Calculated properties

Within HSEsol+SOC, the (001) surface of Ca2BiF (P4/nmm) (8.8 Å film) is found to have a conduction band minimum below the vacuum level of 1.9 eV.
Within HISS, a (110)-cut slab of Mg<sub>2</sub>Cr<sub>2</sub>O<sub>7</sub> (~15 Å thick, indexed on the ordered crystal's axes, outermost O replaced by Se) (remark: doubtful) is found to have a conduction band minimum below the vacuum level of 4.6 eV.
Within PBEsol+D3(BJ), a (001) slab of β-CsBiS<sub>2</sub> (#14) (7.2 Å slab) is found to have a conduction band minimum below the vacuum level of 2.3 eV.
Within PBEsol, a (100) slab of BaAl<sub>2</sub>S<sub>4</sub> (#97) (3.8 Å slab) is found to have a conduction band minimum below the vacuum level of 2.8 eV.
A 2D sheet of ScTeI (#59) (number of layers: 1) was studied in rVV10, where its conduction band minimum below the vacuum level equals 4.5 eV.
The (11-20) surface of SrZnSi (P63/mmc) (8.5 Å film) was studied in r2SCAN, where its conduction band minimum below the vacuum level equals 3.0 eV.
A (010) slab of MgCdZnSe<sub>3</sub> (#44) (4.2 Å slab) was studied in PBEsol+D3(BJ), where its conduction band minimum below the vacuum level equals 3.7 eV.
A 2D sheet of ordered Hf<sub>0.8</sub>Zr<sub>0.2</sub>S<sub>0.8</sub>Se<sub>1.2</sub> was studied in TASK, where its conduction band minimum below the vacuum level equals 4.7 eV.
The (110) surface of AgAt (F-43m) (7.0 Å film) was studied in HSE06, where its conduction band minimum below the vacuum level equals 3.6 eV.
A (11-20) slab of Tl<sub>2</sub>MnSnCl<sub>6</sub> (#148) (14.8 Å slab) was studied in HSE12 (remark: not the ground state), where its conduction band minimum below the vacuum level equals 2.9 eV.
Within HSE06, a (010) film of CaZrO3 (about 10 Å thick (on the ordered crystal's own axes)) is found to have a conduction band minimum below the vacuum level of 1.2 eV.
A (10-10) slab of Ga<sub>3</sub>As<sub>2</sub>Sb (#157) (6.2 Å slab) was studied in HSE06, where its conduction band minimum below the vacuum level equals 4.3 eV.